Computed values

Calculations on a Te_Si-Sb_Si pair in Si (in its lowest form at each charge) with DFT (r2SCAN) yield a relaxation volume (charge 0) of 22.5 Å³, a slope of the formation energy with tensile biaxial strain in the (001) plane (charge 0) of -172 meV/%, a slope of the formation energy with tensile strain under uniaxial stress along [110] (charge 0, minimum over orientations) of -96 meV/% and a slope of the formation energy with tensile strain under uniaxial stress along [110] (charge 0, maximum over orientations) of -65 meV/%.

With DD-r2SCAN, we obtain for a Ge_C-B_C pair in cubic diamond (C) (in its lowest form at each charge) a relaxation volume (charge 0) of 12.2 Å³, a slope of the formation energy with tensile biaxial strain in the (001) plane (charge 0) of -636 meV/%, a slope of the formation energy with tensile strain under uniaxial stress along [110] (charge 0, minimum over orientations) of -355 meV/% and a slope of the formation energy with tensile strain under uniaxial stress along [110] (charge 0, maximum over orientations) of -274 meV/%.

With DD-r2SCAN, we obtain for a Mn_Ga-B_Ga pair in GaN (in its lowest form at each charge) (remark: not checked against measurements) a relaxation volume (charge 0) of -11.6 Å³, a slope of the formation energy with tensile biaxial strain in the (001) plane (charge 0) of 212 meV/%, a slope of the formation energy with tensile strain under uniaxial stress along [100] (charge 0, minimum over orientations) of 26 meV/% and a slope of the formation energy with tensile strain under uniaxial stress along [100] (charge 0, maximum over orientations) of 97 meV/%.

With hybrid DFT (HSE06), we obtain for a vacancy of Si next to interstitial H in α-quartz SiO2 (P3221) (in its lowest form at each charge) (remark: depends on the cell's size; not checked against measurements) a relaxation volume (charge -1, Fermi level at the valence band top) of -50.7 Å³, a relaxation volume (charge -1, Fermi level at the conduction band bottom) of -67.5 Å³, a slope of the formation energy with tensile biaxial strain in the (001) plane (charge -1, Fermi level at the valence band top) of 112 meV/%, a slope of the formation energy with tensile strain under uniaxial stress along [100] (charge -1, Fermi level at the valence band top, minimum over orientations) of -9 meV/% and a slope of the formation energy with tensile strain under uniaxial stress along [100] (charge -1, Fermi level at the valence band top, maximum over orientations) of 90 meV/%.

Calculations on a Ti_Al-Sc_Al pair in AlN (in its lowest form at each charge) with hybrid DFT (HSE06) (remark: not checked against measurements) yield a relaxation volume (charge -1, Fermi level at the valence band top) of 13.4 Å³, a relaxation volume (charge -1, Fermi level at the conduction band bottom) of 6.4 Å³, a slope of the formation energy with tensile biaxial strain in the (001) plane (charge -1, Fermi level at the valence band top) of -509 meV/%, a slope of the formation energy with tensile strain under uniaxial stress along [100] (charge -1, Fermi level at the valence band top, minimum over orientations) of -182 meV/% and a slope of the formation energy with tensile strain under uniaxial stress along [100] (charge -1, Fermi level at the valence band top, maximum over orientations) of -178 meV/%.

With DD-r2SCAN, we obtain for Nb on Hf's site next to a vacancy of Hf in monoclinic HfO2 (P21/c) (in its lowest form at each charge) (remark: not checked against measurements) a relaxation volume (charge -3, Fermi level at the valence band top) of 6.0 Å³, a relaxation volume (charge -3, Fermi level at the conduction band bottom) of 2.3 Å³, a slope of the formation energy with tensile biaxial strain in the (001) plane (charge -3, Fermi level at the valence band top) of -159 meV/% and a slope of the formation energy with tensile strain under uniaxial stress along [100] (charge -3, Fermi level at the valence band top) of -163 meV/%.

Calculations on a Si_Al-Si_Al pair in θ-Al2O3 (in its lowest form at each charge) with hybrid DFT (HSE06) (remark: the pair may not be bound; not checked against measurements) yield a relaxation volume (charge +2, Fermi level at the valence band top) of -3.1 Å³, a relaxation volume (charge +2, Fermi level at the conduction band bottom) of 11.5 Å³, a slope of the formation energy with tensile biaxial strain in the (001) plane (charge +2, Fermi level at the valence band top) of 27 meV/% and a slope of the formation energy with tensile strain under uniaxial stress along [100] (charge +2, Fermi level at the valence band top) of -11 meV/%.

Calculations on an Y_Hf-F_O pair in HfZrO4 (No. 7) (an ordered alloy, in its lowest form at each charge) with DD-r2SCAN (remark: not checked against measurements) yield a relaxation volume (charge 0) of 6.7 Å³, a slope of the formation energy with tensile biaxial strain in the (001) plane (charge 0) of -120 meV/% and a slope of the formation energy with tensile strain under uniaxial stress along [100] (charge 0) of -39 meV/%.

Calculations on Zn on Zr's site in rock-salt ZrN (Fm-3m) with DFT (PBEsol) (remark: not checked against measurements) yield a relaxation volume of -2.3 Å³, a slope of the formation energy with tensile biaxial strain in the (001) plane of 63 meV/% and a slope of the formation energy with tensile strain under uniaxial stress along [100] of 26 meV/%.

With DD-r2SCAN, we obtain for a P_In-N_P pair in InP (in its lowest form at each charge) (remark: the pair may not be bound) a relaxation volume (charge +2, Fermi level at the valence band top) of -28.3 Å³, a relaxation volume (charge +2, Fermi level at the conduction band bottom) of -0.2 Å³, a slope of the formation energy with tensile biaxial strain in the (001) plane (charge +2, Fermi level at the valence band top, minimum over orientations) of 70 meV/%, a slope of the formation energy with tensile biaxial strain in the (001) plane (charge +2, Fermi level at the valence band top, maximum over orientations) of 136 meV/%, a slope of the formation energy with tensile strain under uniaxial stress along [110] (charge +2, Fermi level at the valence band top, minimum over orientations) of 5 meV/% and a slope of the formation energy with tensile strain under uniaxial stress along [110] (charge +2, Fermi level at the valence band top, maximum over orientations) of 88 meV/%.

Calculations on Zn on Sc's site next to a vacancy of Sc in cubic Sc2O3 (Ia-3) (in the lowest form on its migration path) with hybrid DFT (HSE06) (remark: the pair may not be bound; a rival form or path lies close; not checked against measurements) yield a relaxation volume (charge -4, Fermi level at the valence band top) of 13.0 Å³ and a relaxation volume (charge -4, Fermi level at the conduction band bottom) of 7.8 Å³.

With hybrid DFT (HSE06), we obtain for a N_O-Hf_La pair in hexagonal La2O3 (No. 164) (in its lowest form at each charge) (remark: not checked against measurements) a relaxation volume (charge -1, Fermi level at the valence band top) of -1.1 Å³ and a relaxation volume (charge -1, Fermi level at the conduction band bottom) of -2.0 Å³.